compound & space group & functional & calculated band gap [eV] \\
\hline
francium oxide & R-3m, No. 166 & HSE06 & 1.7 \\
LiBa32Y16O48F15 & Cm & HSE06 & 1.2 \\
Nb6YKCl18 & R3, No. 146 & r²SCAN+rVV10 & 1.2 \\
Mg3CdV2F12 & Cmm2 & r²SCAN+U & 1.5 \\